Simulation summary

| Compound | Space group | Functional | Bulk modulus [GPa] |
|---|---|---|---|
| Mg₂PtPd | Cmmm | PET-OMAD-S (machine-learned potential) | 114 |
| SrCa₂PdAl₃Ge₂ | Amm2 | MACE-MPA-0 (machine-learned potential) | 56 |
| HgVO₃ | P1̄ | r2SCAN+D3(BJ) | 52 |
| Y₃ScRu₆Ni₂ | R3m | MACE-MPA-0 (machine-learned potential) | 149 |
| HfNb₂Pd₁₅Si₃ | Cmmm | PBEsol | 203 |
| Fe3CoNi3 | R3m | MACE-MPA-0 (machine-learned potential) | 176 |
| MgAgInS₃ | Cm | PBEsol | 60 |
| CoPd3Se6 | R-3 | PET-OMat-S (machine-learned potential) | 37 |
| K₂HfH₂F₄ | Amm2 | r2SCAN | 58 |
| In₂PAs | P4/mmm | PBEsol | 78 |
| Ba₄In₂Te₃Se₅ | P1 | PET-OMAD-S (machine-learned potential) | 29 |
| Ba₂Ag | P3̄m1 | PBEsol | 11 |